compound & symmetry & method & E$_{f}$ [eV/atom] \\
\hline
Y$_{2}$Pt$_{4}$MgGa & P$\bar{3}$m1, #164 & r²SCAN & -1.1 \\